Computed values

GW (G0W0@r2SCAN) run on InSiS3 in P-31m, no. 162, start: r²SCAN finished: computed bandgap = 3.02 eV
r2SCAN run on cubic KClO4 in F-43m finished: enthalpy of formation = -0.66 eV per atom [experiment: KClO4 (orthorhombic, Pnma): formation enthalpy = -433.5 kJ/mol (298 K)]